Q: What does HSE06 give for a complex of hafnium incorporated on the silicon sublattice and carbon incorporated on the silicon sublattice in β-silicon nitride (charge -1, spin 1/2, about Cs symmetry, nucleus: N with 3 Si at 1.73 to 1.75 Å, 3.84 Å from the atom with the most spin, mean of 2 alike)?
A: The net p spin on the atom (in its PAW sphere) is 0.004 electrons.

Task: estimate the HSE06 result for a complex of sodium incorporated on the magnesium sublattice and sodium incorporated on the magnesium sublattice in cubic magnesium oxide [No. 225] (charge 0, spin 1, about D2h symmetry, nucleus: O with 4 Mg at 2.05 to 2.19 Å and 2 Na at 2.30 Å, with the most spin, mean of 2 alike) (remark: HSE06, which gave the structure, may spread the hole too far).
Answer: net p spin on the atom (in its PAW sphere) 0.545 electrons

Q: What does HSE06 give for rhenium incorporated on the gallium sublattice in beta-gallium oxide (charge +1, spin 3/2, on the Ga site with 6 O at a mean 2.00 Å, about Cs symmetry, nucleus: O with 2 Ga at 1.86 to 1.98 Å and 1 Re at 2.00 Å, 2.0 Å from the atom with the most spin, mean of 2 alike)?
A: The net p spin on the atom (in its PAW sphere) is 0.051 electrons.

Q: What does HSE06 give for C on O's site next to Nb on Zr's site in monoclinic ZrO2 [P21/c] (charge -2, spin 1/2, on the O site with 4 Zr at a mean 2.21 Å, about C1 symmetry, nucleus: O with 2 Zr at 2.03 to 2.12 Å and 1 Nb at 2.11 Å, 2.11 Å from the atom with the most spin)?
A: The net p spin on the atom (in its PAW sphere) is -0.001 electrons.